Calculated properties

1. BeHg3S4 in No. 121: WC directional harmonic mean hole mass ⟨1/m_h*⟩⁻¹ 0.140 m_0
2. RbK4AgSb2 in No. 166: PBEsol+D4+SOC effective mass of electrons 0.18 m_0
3. Cr2IrRh in P4/mmm: r2SCAN unit cell dimension a 2.639 Å, c lattice constant 3.659 Å, ρ 13.01 g/cm3, mean NN distance 2.613 Å, average nearest-neighbor distance around Rh (CN = 12) 2.622 Å, average nearest-neighbor distance around Ir (CN = 12) 2.622 Å
4. Sr2SH2 in No. 139: LMBJ calculated energy gap 3.83 eV
5. Mg2ScAl3O8 in No. 8: MACE-MPA-0 (machine-learned potential) (remark: without LO-TO splitting) highest-frequency Γ mode without LO–TO splitting 736 cm^-1
6. As2SSe2 in R-3m: CHGNet 0.3.0+D3(BJ) (machine-learned potential) (remark: without LO-TO splitting) highest-frequency Γ mode without LO–TO splitting 219 cm^-1
7. TiNbGaC in No. 186: PET-MAD-S 1.6 (machine-learned potential) bulk modulus B_0 158 GPa
8. MgAu2Al in No. 123: MACE-MPA-0 (machine-learned potential) (remark: without LO-TO splitting) highest-frequency Γ mode without LO–TO splitting 248 cm^-1
9. Mg2HfZrN4 in No. 10: PBEsol isotropic aggregate V_S 4.415 km/s, Debye temperature (elastic) 648.9 K
10. Sc3SeS in No. 10, on the lattice of In3SeS: PBEsol density of states within about 0.2 eV of the Fermi energy 0.907 states/eV per atom
11. Ag2ZrF6 in No. 162: SevenNet-l3i5 (machine-learned potential) (remark: doubtful: the cell is unstable against strain in DFT) isotropic shear modulus μ (Hill approximation) 6.21 GPa, Hill-averaged Young's modulus 17.82 GPa, elastic tensor component C11 51.34 GPa, elastic tensor component C12 39.00 GPa, elastic tensor component C13 44.63 GPa, elastic tensor component C33 63.96 GPa
12. CsCaLaI6 in P312: r²SCAN+SOC formation energy -1.95 eV per atom
13. Pt3Cu2 in No. 166, at 8 GPa: PBEsol softest optical mode frequency at q = 0 (negative if unstable) 50.11 cm^-1
14. Y2S2Te in No. 164: HSE06 formation energy -2.11 eV per atom
15. Cd2Zn4Se4STe in No. 1, on the lattice of Mg2Zn4Se4STe: r2SCAN mean NN distance 2.434 Å, avg. NN distance at the Cd site (4 neighbors) 2.617 Å
16. RbPbH2 in No. 5: N12-SX calculated lowest direct bandgap 2.206 eV, directional harmonic mean hole mass ⟨1/m_h*⟩⁻¹ 1.209 m_0